Calculations on the (001) surface of KSbTeSe in P21/m with r2SCAN+rVV10 yield a surface energy per unit area of 0.18 J m⁻². Calculations on a (113)-oriented surface of Zn₂Ir₂Mn₄C in #123 with r2SCAN meta-GGA yield a surface energy per unit area of 1.98 J m⁻².